Computed values

[r²SCAN+rVV10] Cs₂NaBiBr₆ (space group P-3m1): volume = 35.8 Å³/atom
[r²SCAN+rVV10] NaAuTe₂ (space group P4/mbm): volume = 29.4 Å³/atom
[r2SCAN] Th2PON (space group Amm2): volume = 20.2 Å³/atom
[vdW-DF3-opt2] KCaF3 (space group Pnma): volume = 16.5 Å³/atom
[PBE] CaIn₅Sn₂ (space group I4/mmm): volume = 27.5 Å³/atom
[r2SCAN] KNaPdTe₂ (space group Cmc2₁), NM calculation: volume = 32.0 Å³/atom
[r2SCAN] Sb4(AsO4)3(PO4) (space group P21/m): volume = 14.9 Å³/atom
[r2SCAN] Re₈RuAl₂Si₃ (space group P4/mmm), NM calculation: volume = 13.6 Å³/atom